Computed values

BN, Co migration by the interstitial mechanism, zinc-blende, charge 0, unpaired electrons: 1 | CCSD(T) embedded in RPA+ (remark: this method missed its lab check) | ΔE_m for three-dimensional migration 0.79 eV
HfSiO₄, interstitial potassium diffusion, zircon-type, q = +1 | CCSD(T) embedded in RPA+ (remark: this method missed its lab check) | migration energy along the [0 0 1] direction 0.03 eV
GaAs, interstitial nitrogen diffusion, q = 0, unpaired electrons: 1 | HSE06 | ΔE_m for three-dimensional migration 1.27 eV
Ti (space group P63/mmc), Co migration by the vacancy mechanism, hcp, on Ti's site, paired with a vacancy of Ti | r2SCAN (remark: The search reached its limit of time before it had tried every likely hop, so a lower path is likelier than usual) | ΔE_m for 3D migration 0.90 eV | maximum saddle-point energy of jumps in which the solute moves 0.90 eV | E_a for diffusion 2.98 eV | vacancy formation energy 2.34 eV | solute-vacancy binding energy (positive = attractive) 0.26 eV; vs experimental value: Ti (β, Im-3m): activation energy of diffusion = 2.6582 eV (for Co, above about 1200 C, radioactive tracer)
GaP, interstitial ruthenium diffusion, q = 0, unpaired electrons: 2 | r2SCAN | ΔE_m for three-dimensional migration 0.85 eV
ZnO, diffusion of the Cu_{Zn}-V_{Zn} complex, q = -2, unpaired electrons: 1 | r2SCAN | migration barrier within the (0 0 1) plane 1.08 eV | maximum saddle-point energy of jumps in which the solute moves 1.04 eV | three-dimensional diffusion barrier (upper limit) 1.16 eV
chalcopyrite CuGaSe2 (space group I-42d), Cu migration by the vacancy mechanism, charge: 1, path: the easiest | HSE06 on a learned potential's paths | E_m 0.94 eV
BAs, interstitial gold diffusion, zinc-blende, q = -1 | RPA+ on HSE06's orbitals (remark: HSE06's own value at that k-point differs by 0.37 eV from that with the cell's usual sampling, so the defect's levels disperse or its state differs; this method missed its lab check) | migration energy within the (1 1 -1) plane 1.72 eV
Si, interstitial potassium diffusion, q = +1 | RPA+ on r²SCAN's orbitals | ΔE_m for three-dimensional migration 1.51 eV
SiC, P migration by the vacancy mechanism, 3C, on Si's site, paired with a vacancy of Si, charge +1 | RPA+ on HSE06's orbitals (remark: In r2SCAN the search met a form with two or more host atoms on other elements' sites, 3.4 eV under the path's top; The program warned of excitonic_instability at the lowest form or on the highest hop, so an electronic state may not be the lowest; At the highest saddle the closed shell isn't the lowest electronic state; If the spin changes on the way, to 2 unpaired electrons, the barrier in r2SCAN could be as low as 5.68 eV; If the spin changes on the way, to 2 unpaired electrons, the barrier in HSE06 could be as low as 6.40 eV; HSE06's gap at that k-point is only 0.21 eV in one structure, and the RPA is unsure at small gaps; HSE06's own value at that k-point differs by 0.35 eV from that with the cell's usual sampling, so the defect's levels disperse or its state differs; The program warned of excitonic_instability and gap_may_close; this method missed its lab check) | ΔE_m for three-dimensional migration 6.57 eV
Ga₂O₃, interstitial chlorine diffusion, β-phase, q = -1 | HSE06 (remark: this method missed its lab check) | migration energy along the [0 1 0] direction 0.23 eV
cubic Sc₂O₃ (space group Ia-3, no. 206), interstitial carbon diffusion, bixbyite, q = +4 | r2SCAN | ΔE_m for 3D migration 1.92 eV
AlAs, diffusion of the Fe_{Al}-V_{Al} complex, q = -3, unpaired electrons: 5 | r2SCAN | ΔE_m for 3D migration 1.64 eV | maximum saddle-point energy of jumps in which the solute moves 0.96 eV
cubic ZnS (space group F-43m, no. 216), interstitial ruthenium diffusion, zinc-blende, q = 0, unpaired electrons: 2 | r2SCAN | ΔE_m for 3D migration 0.65 eV
MnGa4 (space group Im-3m), Ga migration by the interstitial mechanism, path: the easiest | r²SCAN on a learned potential's paths | E_m 0.43 eV
In₂O₃, interstitial molybdenum diffusion, bixbyite, q = +6 | r2SCAN (remark: r2SCAN's barrier changed by -0.56 eV from the smaller supercell to the larger, so it may not be converged in the cell's size; In r2SCAN another form that isn't compact lies up to 0.7 eV below the one that the barrier counts from; The lowest form's or the saddle's largest moves, in the smaller cell and then in HSE06, add up to over 0.8 Å, so HSE06's value is less sure; this method missed its lab check) | ΔE_m for three-dimensional migration 2.40 eV
Y₂O₃, interstitial silicon diffusion, bixbyite, q = 0 | r2SCAN (remark: this method missed its lab check) | ΔE_m for three-dimensional migration 1.48 eV
AlN, diffusion of the Mg_{Al}-V_{Al} complex, q = -4 | RPA+ on r²SCAN's orbitals (remark: The guest and the vacancy have formal charges of one sign, so they may repel, and be kept together only by the definition; this method missed its lab check) | migration energy within the (0 0 1) plane 2.34 eV
YOF (space group R-3m), Na migration by the interstitial mechanism, rhombohedral, charge +1 | HSE06 | migration barrier within the (0 0 1) plane 3.29 eV
InP, interstitial helium diffusion, q = 0 | RPA+ on HSE06's orbitals | ΔE_m for three-dimensional migration 0.54 eV
GeO2 (space group P3121), Pt migration by the interstitial mechanism, α-quartz, charge 0 | r2SCAN | migration energy along [0 0 1] 0.71 eV | three-dimensional diffusion barrier (upper limit) 1.17 eV
Zn3V2O8 (space group Cmce), Zn migration by the vacancy mechanism, charge: 2, path: the easiest | r²SCAN on a learned potential's paths | E_m 0.84 eV
rhombohedral Sn₃Bi₂Sb₆ (space group R-3m, no. 166), interstitial antimony diffusion, path: the easiest | r²SCAN+rVV10 on a learned potential's paths | E_m 0.48 eV
monoclinic Cu₂Nb₈O₂₁ (space group C2/m, no. 12), migration of the copper vacancy, ion charge: 1, path: the easiest | HSE06 on a learned potential's paths | E_m 1.11 eV